Computed values

crystal; system; theory; remark; energy relative to 0.937 wurtzite ZnO + 0.063 wurtzite BeO [meV per formula unit]
rs-ZnO (16-f.u. supercell, 1 Zn replaced with Be); stress-free; r²SCAN+rVV10; not checked against measurements; 242.1